DFT results

Formula & System & Theory & Remark & Transition-state Si–I bond length for the bond being broken [Å] & Transition-state imaginary-mode wavenumber with immobile slab atoms, sign dropped [cm-1] & net atomic Bader charges summed over the adsorbate in the transition state [e] & Zero-point vibrational energy correction to the forward reaction barrier [eV] \\
\hline
SiH2I2* → SiH2I* + I* step on RhSi(011) with Si termination, MnP prototype, axes b < a < c, and 10.1 F per nm² preadsorbed & surface cell area 1.58 nm² & rev-vdW-DF2 & the layer has a lower arrangement that the search missed; the barrier may be too high, as the path starts above the reactants' lowest state; the surface itself rearranges; counts from the reactant's rearranged layer; the top may be too high, as its layer is in a higher form than the reactant's; may include a further rebuilding of the surface & 2.69 & 87 & 0.57 & 0.00 \\